{"formula": "Ti2W", "sg": "I4/mmm, no. 139", "xc": "HSE06", "remark": "without LO-TO splitting", "top zone-centre optical mode [cm-1]": 281}
{"formula": "Ca4N2HI", "sg": "R-3m, no. 166", "xc": "LDA", "remark": "without LO-TO splitting", "top zone-centre optical mode [cm-1]": 744}
{"formula": "AlAg2", "sg": "I4/mmm, no. 139", "xc": "HSE06", "remark": "without LO-TO splitting", "top zone-centre optical mode [cm-1]": 205}
{"formula": "AgCNSe", "sg": "Pnnm, no. 58", "xc": "r2SCAN", "remark": "without LO-TO splitting", "top zone-centre optical mode [cm-1]": 2206}
{"formula": "TiMnIrNi", "sg": "Pmmm, no. 47", "xc": "PBEsol", "remark": "not the ground state; doubtful: it relaxed to a cell whose proportions differ from the given one's by over 8%; without LO-TO splitting", "top zone-centre optical mode [cm-1]": 288}
{"formula": "B2CTe", "sg": "I-42d", "xc": "SevenNet-l3i5 (machine-learned potential)", "remark": "doubtful: it relaxed to a cell whose proportions differ from the given one's by over 8%; without LO-TO splitting", "top zone-centre optical mode [cm-1]": 800}
{"formula": "Hg5S2SeTe2", "sg": "R3m", "xc": "Stillinger-Weber (force field)", "remark": "without LO-TO splitting", "top zone-centre optical mode [cm-1]": 331}
{"formula": "Sb4Se2S", "sg": "R-3m, no. 166", "case": "at 1.5 GPa", "xc": "r2SCAN+D3(BJ)", "remark": "without LO-TO splitting", "top zone-centre optical mode [cm-1]": 227}